Calculated properties

crystal	space group	case	theory	remark	work function Φ [eV]	experimental value
CrRh2	P-62m	(10-10) surface, 12.2 Å film	DFT (PBEsol)	-	4.90	-
YB$_{2}$C	Pbam	(100) face, 6.7 Å thick layer	DFT-LDA	-	2.93	-
MAX-phase Mo$_{2}$GaC	-	(10$\bar{1}$0) face, 5.3 Å thick layer	HISS	-	4.57	-
Nb3W2Mo4	P-3m1	(10-10) surface, 11.7 Å film	r2SCAN+SOC	-	3.94	-
Ag$_{3}$CuIn	Pnma	(100) face, 3.5 Å thick layer	DFT-LDA	-	4.58	-
ZrTiPd	P4/nmm	(001) face, 10.5 Å thick layer	DFT-LDA	-	4.29	-
Ti4AuInC2	P-6m2	(11-20) surface, 4.6 Å film	DFT (PBEsol)	-	3.80	-
Ta$_{5}$W$_{4}$Ru	-	slab cut parallel to the (110) plane, roughly 9 angstroms thick	vdW-DF2	-	4.93	-
Ga$_{6}$Sn	P4/nbm	(101) face, 9.4 Å thick layer	HSE06 hybrid DFT	-	4.22	-
Zr$_{3}$Ag$_{5}$	-	slab cut parallel to the (110) plane, ~7 Å thick, outermost Ag replaced by Mg	optB88-vdW	-	3.51	-
Ca$_{8}$PN$_{4}$	F$\bar{4}$3m	(001) face, 15.7 Å thick layer	vdW-DF-C09	-	1.00	-
hcp Ru	P6$_{3}$/mmc	(10$\bar{1}$1) face, 4.1 Å thick layer	r2SCAN meta-GGA	-	4.98	Ru (P63/mmc): work function 4.8 eV (approximate)
Sr3RuC4	C2/m	(010) surface, 7.5 Å film	r2SCAN meta-GGA	-	2.51	-
UPtIn	P-62m	(10-10) surface, 18.9 Å film	DFT-LDA	-	3.56	-
ScPtAgIn	-	slab cut parallel to the (110) plane, ~12 Å thick, outermost Ag replaced by Hg	r2SCAN meta-GGA	-	4.23	-
Pd$_{2}$Ag$_{7}$	P$\bar{3}$1m	(0001) face, 6.9 Å thick layer	HSE06 hybrid DFT	-	4.45	-
Ti$_{3}$ZnAl	Cmcm	(110) face, 7.6 Å thick layer	vdW-DF-cx	-	3.74	-
CoNiInSb	P2$_{1}$	(100) face, 14.6 Å thick layer	HSE12s+SOC	-	4.50	-
ScPtSn	P6$_{3}$mc	(10$\bar{1}$0) face, 7.8 Å thick layer	DFT (PBEsol)	-	4.76	-
Yb3AuIn3Ge2	P-62m	(10-10) surface, 6.3 Å film	GAM	-	3.51	-
CoPtSi	F$\bar{4}$3m	(110) face, 5.8 Å thick layer	DFT (PBEsol)	-	4.95	-
ThPtAl	P$\bar{6}$2m	(10$\bar{1}$0) face, 6.2 Å thick layer	HSE06 hybrid DFT	-	2.86	-
Sb$_{5}$Se$_{8}$	F$\bar{4}$3m	(001) face, 17.5 Å thick layer	rev-vdW-DF2	doubtful: the cells may differ in a second way, such as a distortion that only some of them made, so their differences needn't come from the stated change	4.86	-
NiTe	R3m	sheet, 1 layer	mBEEF	doubtful	5.01	-